Simulation summary

Calculations on Mo3O5 (space group P-3, #147) with r²SCAN+U yield a maximum local magnetic moment of 1.68 μ_B and a J_s of 0.00 T.